Simulation summary

| compound | space group | functional | result |
|---|---|---|---|
| Mg$_{2}$Rh$_{5}$SnP$_{2}$ | P4/mbm, tetragonal | r²SCAN | unscreened plasma energy of free electrons 4.28 eV; least unscreened plasma energy over polarisations 2.60 eV; lowest plasmon 19.21 eV; sunlight absorbed by an opaque piece 45 %; daylight through a 10 nm film 30 %; width of hyperbolic range 0.00 eV |
| LaRuGe3 | I4mm | r²SCAN | nearest neighbours (Ru–Ge) 2.37 Å; nearest neighbours (La–Ge) 3.22 Å |
| TiH$_{2}$Te$_{2}$ | C2/m, monoclinic | r²SCAN+rVV10 | states at the Fermi level 0.27 per eV per atom |
| Cs4ErY3Se8 | R-3m | r²SCAN+rVV10 | hole mass (in the ab plane) 0.53 m_e; hole mass (along c) 3.9 m_e |